Calculated properties

| formula | case | functional | remark | result |
|---|---|---|---|---|
| m-hafnia | Li-on-Hf substitution, total magnetic moment 0 μB for q = -1 and 1 μB for q = -2, metastable configuration at q = -2 | DD-r2SCAN | one charge is never the lowest (negative U); such values missed their lab check | reorganisation energy λ for q = -2, starting at the q = -1 equilibrium geometry 4.28 eV |
| beta-silicon nitride | pair made of a C-on-Si substitution and H in an interstitial position, total magnetic moment 1 μB for q = 0 and 0 μB for q = -1, metastable configuration at q = -1 | DD-r2SCAN | one charge is never the lowest (negative U); it has rearranged away from the named sites; such values missed their lab check | reorganisation energy λ for q = 0, starting at the q = -1 equilibrium geometry 1.72 eV; electron–phonon coupling strength (Huang–Rhys factor) in charge state 0, from the geometry of charge state -1 25; effective vibrational quantum ħΩ at charge 0 along the generalized coordinate Q between charge states 0 and -1 65 meV; reorganisation energy λ for q = -1, starting at the q = 0 equilibrium geometry 1.22 eV; electron–phonon coupling strength (Huang–Rhys factor) in charge state -1, from the geometry of charge state 0 15; effective vibrational quantum ħΩ at charge -1 along the generalized coordinate Q between charge states 0 and -1 74 meV |